Simulation summary

MoNb7Ta4 [I4/mmm] was studied in r2SCAN, where its density equals 11.43 g cm⁻³, its nearest-neighbor distance averaged over all atoms equals 2.834 Å, its length of lattice vector a equals 4.652 Å, its lattice constant c equals 19.74 Å, its Mo–neighbour distance averaged over the 8 closest atoms equals 2.818 Å and its Nb–neighbour distance averaged over the 8 closest atoms equals 2.845 Å.
Within PBEsol, BrCs2F4OTa [I4mm] is found to have a reciprocal of the direction-averaged inverse hole effective mass of 1.689 mₑ.
Th3P4 [R-3m] was studied in PBEsol, where its K0 equals 77 GPa. As measured, Th3P4 (I-43d) has a bulk modulus of 126 GPa.
CuLaO3 [R-3c] (+2.4% [0001] uniaxial strain, lateral dimensions fixed) was studied in r2SCAN+SOC, where its calculated bandgap energy equals 0.00 eV.
Al6N8SiZn [P-42m] was studied in PBEsol, where its long-wavelength index of refraction (isotropic average) equals 2.218 and its double refraction (ne − no) equals 0.024.
In2CuGa3O6 [C2/m] (+3% biaxial strain in the (001) plane) was studied in PBEsol, where its electronic density of states near the Fermi level (within about 0.4 eV) equals 0.208 states/eV per atom, its strain energy equals 18.11 meV atom⁻¹ and its average in-plane stress (tensile positive) equals 7.503 GPa.
Within rSCAN, LiPbRhTi [F-43m] (remark: doubtful) is found to have a reciprocal of the direction-averaged inverse hole effective mass of 0.879 mₑ.
Within mBEEF, La2RhPd [P4/mmm] is found to have a formation enthalpy of -0.80 eV/atom.